formula; space group; theory; result
Cu2NiTaO6; P1; r2SCAN+U shifted to the HSE06 gap; direct absorption at 589 nm 38 per μm
SnNS; P21/c; r2SCAN+rVV10 shifted to the HSE06 gap; direct absorption at 589 nm 6.4 per μm
Sr3Os2O10; C2/m; r2SCAN shifted to the HSE06 gap; direct absorption at 589 nm 22 per μm
CsAgNpSe3; Cmcm; r2SCAN+rVV10 shifted to the HSE06 gap; direct absorption at 589 nm 10 per μm
GaMo4Se8; F-43m; r2SCAN shifted to the HSE06 gap; "direct absorption at 589 nm 4.2 per μm; efficiency of an ideal solar cell 0.5 μm thick by direct absorption 21.7 %"
SrMoO3; P-1; r2SCAN+U shifted to the HSE06 gap; direct absorption at 589 nm 27 per μm
Zn2RuCl8; P-1; r2SCAN+rVV10 shifted to the HSE06 gap; direct absorption at 589 nm 12 per μm
Li4RhGeO6; C2; r2SCAN shifted to the HSE06 gap; direct absorption at 589 nm 29 per μm
Sr3CdRhO6; R-3c; r2SCAN shifted to the HSE06 gap; direct absorption at 589 nm 30 per μm
AuSe4S2Cl2; P-1; r2SCAN+rVV10 shifted to the HSE06 gap; direct absorption at 589 nm 15 per μm
Ba2ZnF8; C2/m; r2SCAN shifted to the HSE06 gap; direct absorption at 589 nm 7.4 per μm
C20H10N4O2; P-1; r2SCAN+rVV10 shifted to the HSE06 gap; direct absorption at 589 nm 10 per μm
SrGaMoO5; C2/c; r2SCAN+U shifted to the HSE06 gap; direct absorption at 589 nm 9.1 per μm
KMgSbTe3; P21/m; r2SCAN+rVV10 shifted to the HSE06 gap; direct absorption at 589 nm 15 per μm
Li2Cu2Br5; P-1; r2SCAN+rVV10 shifted to the HSE06 gap; direct absorption at 589 nm 9.8 per μm
C30H18N4; P-1; r2SCAN+rVV10 shifted to the HSE06 gap; direct absorption at 589 nm 48 per μm